DFT results

- Ti2V2C3 (titanium vanadium carbide) (C2/m): GGA-PBEsol shear modulus 156 GPa, Young's modulus 377 GPa
- Zr4Sb3 (I-43d): r2SCAN+rVV10 shear modulus 61 GPa, Young's modulus 156 GPa
- CdIn4Sb4S (Imm2): r2SCAN+rVV10 shear modulus 21 GPa, Young's modulus 55 GPa
- CeZrIn6 (P4/mmm): GGA-PBEsol shear modulus 36 GPa, Young's modulus 93 GPa